First-principles data

The point defect V(Ba)^{0} in Ba2MnMoO6 (space group I4/mmm, No. 139) (30-atom cell, from the pure elements) was studied in DFT-PBE, where its E_f equals 4.9 eV.

HfZr2TiSO7 (space group C2, No. 5) was studied in DFT-PBEsol, where its heat of formation equals -3.0 eV per atom.

The (11-20) surface plane of SnGe4Si (space group P3m1, No. 156) (4.1 Å film, hydrogen-capped) was studied in DFT (LDA), where its theoretical min. direct gap equals 2.015 eV.

The (10-10) surface plane of CoAg (space group R-3m, No. 166) (6.2 Å film) was studied in DFT-PBEsol, where its mean nearest-neighbour distance equals 2.485 Å, its z_max − z_min of the slab's atomic positions equals 5.140 Å and its closest atom–atom distance equals 2.297 Å.